AlN₄ScY₂ (112̄0) surface (R3m), film thickness 6.6 Å by DFT-PBE → conduction band minimum below the vacuum level 2.00 eV
CoSi₂TiZr (I4̄m2), neutral vacancy on the Co sublattice, 25-atom host supercell by DFT-PBEsol → density of states within about 0.4 eV of the Fermi energy 0.869 states/eV per atom